| Crystal | Symmetry | Functional | Formation enthalpy [eV atom⁻¹] |
|---|---|---|---|
| BaSeS | Cmcm | r2SCAN+D3(BJ) | -1.66 |
| SrPd5 | P6/mmm | r2SCAN+SOC | -0.39 |
| tetragonal Co2HfSi2 | #139 | GGA-PBEsol | -0.83 |
| orthorhombic CHf3 | #71 | r²SCAN | -0.51 |